Calculated properties

Within PBEsol, orthorhombic MoTa$_3$(100) [No. 51] (9.2 Å film) is found to have an electron work function of 4.8 eV.

Within PBEsol, a (110) film of Ir2CoGe4 (about 10 Å thick (on the ordered crystal's own axes)) is found to have a DOS within ~0.2 eV of E$_F$ of 0.622 states/eV per atom.

triclinic PtNi$_8$Si$_3$ [No. 2] (middle pair) was studied in PET-OMAD-S (machine-learned potential) (remark: doubtful: the cells may differ in a second way, such as a distortion that only some of them made, so their differences needn't come from the stated change), where its E(pair) − E(isolated defects) equals -0.158 eV.

Within PBEsol, rhombohedral VWZr$_2$C$_4$ [No. 160] is found to have a computed band-gap energy of 0.0 eV.

The Mg$_\text{In}$ defect in tetragonal InNb$_2$Hf$_2$ [No. 139] (1 in 5) was studied in r2SCAN, where its lattice parameter a equals 3.412 Å, its cell parameter along the c axis equals 17.42 Å, its ⟨d⟩ from the doped site to its 14 NNs equals 3.229 Å and its change in average atomic volume equals 0.018 %.

hexagonal Cu$_2$Pd$_6$Ge [No. 189] was studied in PBEsol, where its lowest Γ-point phonon frequency excluding acoustic modes (imaginary reported as negative) equals 69.24 cm⁻¹.

Within PET-OMat-S (machine-learned potential), orthorhombic MgCs$_2$Si [No. 63] is found to have a polycrystalline shear modulus in the Voigt-Reuss-Hill approximation of 5.67 GPa, a Hill-averaged Young's modulus of 14.36 GPa, a Poisson's ratio from the Hill-averaged bulk and shear moduli of 0.265, a polycrystalline longitudinal sound velocity of 2.402 km s⁻¹, a v$_t$ (polycrystal) of 1.358 km s⁻¹ and a Debye temperature from elastic constants of 128.4 K.

The Va$_\text{Hf}^{0}$ defect (site 1 of 3) in trigonal Zr$_3$Hf$_3$CN$_5$ [No. 156] (36-atom cell) was studied in r²SCAN+SOC, where its DOS within ~0.4 eV of E$_F$ equals 0.237 states/eV per atom.